DFT results

BaCu(SeO3)2 (space group C2/c, No. 15) by r²SCAN => root-mean-square displacement of Ba along one axis at 298 K 0.113 Å, root-mean-square displacement of Cu along one axis at 298 K 0.112 Å, root-mean-square displacement of Se along one axis at 298 K 0.109 Å, root-mean-square displacement of O along one axis at 298 K 0.139 Å